DFT results

crystal, space group, theory, result
MnAu2Br6, C2/c, r²SCAN+U+rVV10, N(E_F) with SOC 0.50 per eV per atom
ScTa3Ru4, Pmmm, r2SCAN, N(E_F) with SOC 0.77 per eV per atom; cohesive energy including spin-orbit coupling 6.88 eV per atom
HfPd2Cu, Pmmn, r2SCAN, N(E_F) with SOC 0.40 per eV per atom
Sr2PtSb2, C2/m, r²SCAN+rVV10, N(E_F) with SOC 0.51 per eV per atom
PdLaSb, P6_3/mmc, r²SCAN+rVV10, N(E_F) with SOC 0.18 per eV per atom
Pd4MnSb, C2/m, r2SCAN, N(E_F) with SOC 0.38 per eV per atom
ZnAu2Ba8, P1, r2SCAN, N(E_F) with SOC 0.92 per eV per atom
Pt6PdW, P4/mmm, r2SCAN, N(E_F) with SOC 0.75 per eV per atom
Ir5NbTi6, Cmmm, r2SCAN, N(E_F) with SOC 0.48 per eV per atom; cohesive energy including spin-orbit coupling 6.37 eV per atom
YCu2Sn, P63/mmc, r2SCAN, N(E_F) with SOC 0.46 per eV per atom
AuCeKTe3, P2_1/m, r²SCAN+rVV10, N(E_F) with SOC 0.78 per eV per atom
VSc2Tl3Se6, C2/m, r²SCAN+rVV10, N(E_F) with SOC 0.11 per eV per atom
PtAu8, I4/mmm, r2SCAN, N(E_F) with SOC 0.29 per eV per atom
Ta3ZrC4, Pm-3m, r2SCAN, N(E_F) with SOC 0.28 per eV per atom; cohesive energy including spin-orbit coupling 8.08 eV per atom
Pt8CoMo2, C2/m, r2SCAN, N(E_F) with SOC 0.79 per eV per atom
SnZnRhLi, F-43m, r2SCAN, N(E_F) with SOC 0.35 per eV per atom